When gaseous TiEt4 (name: tetraethyltitanium) is calculated with ωB97M-V//ωB97X-D3(BJ), the positive-ion energy change on relaxing from the neutral's geometry (ion undergoes rearrangement) is -1.22 eV and the ΔE for anion relaxation from the neutral equilibrium structure is -0.43 eV.